DFT results

According to PW91, B2 CoAl in Pm-3m, cubic (under 1.5 GPa pressure) has a N(E) within ~0.2 eV of E_F of 0.419 states/eV per atom, a mean Fermi velocity ⟨v_F⟩ of 2.852 10⁵ m/s, a direction-averaged Drude plasma frequency of 3.965 eV and an orientation-averaged ρλ product of 17.28 10⁻¹⁶ Ω m².